With PET-OMat-S (machine-learned potential), we obtain for Mg2Ge2PSb3 in C2, no. 5 a bulk elastic modulus of 43 GPa.
Calculations on Li2Cu2TiS4 in I-42m, no. 121 with MACE-MPA-0 (machine-learned potential) yield a bulk elastic modulus of 39 GPa.
With r2SCAN meta-GGA, we obtain for Cu2Al2Se2TeS in P1, no. 1 a bulk elastic modulus of 70 GPa.
Calculations on potassium tin tribromide in Cmcm, no. 63 with PET-OMAD-S (machine-learned potential) yield a bulk elastic modulus of 19 GPa.
Calculations on PdNi4 in I4/m, no. 87 with DFT (PBEsol) yield a bulk elastic modulus of 221 GPa.
Calculations on Mg2CdZnSe4 in Cm, no. 8 with MACE-MPA-0 (machine-learned potential) yield a bulk elastic modulus of 46 GPa.
With PET-OMat-S+D3(BJ) (machine-learned potential), we obtain for Hf2TiS3Se3 in R3, no. 146 a bulk elastic modulus of 41 GPa.
With PET-OMat-S (machine-learned potential), we obtain for LaAuN in P4/nmm a bulk elastic modulus of 104 GPa.
With DFT (PBEsol), we obtain for Ca3Pd4Sn2 in C2/m, no. 12 a bulk elastic modulus of 68 GPa.
With r2SCAN meta-GGA, we obtain for TiV3N4 in Pm-3m a bulk elastic modulus of 325 GPa.
With EAM (force field), we obtain for Co2Pt2Ni3 in R-3m, no. 166 a bulk elastic modulus of 183 GPa.
With PET-MAD-S 1.6 (machine-learned potential), we obtain for GeSeTe in I2_12_12_1, no. 24 a bulk elastic modulus of 18 GPa.
Calculations on Zr3Mn3Ir3Si2Ge in Imm2 with DFT (PBEsol) yield a bulk elastic modulus of 227 GPa.
With DFT (PBEsol), we obtain for MgAu8Al2 in C2/m, no. 12 a bulk elastic modulus of 144 GPa.
With PET-OMat-S (machine-learned potential), we obtain for MnCo4 in I4/m a bulk elastic modulus of 94 GPa.
Calculations on TaNi6Cu5 in P2/m, no. 10 with DFT (PBEsol) yield a bulk elastic modulus of 206 GPa.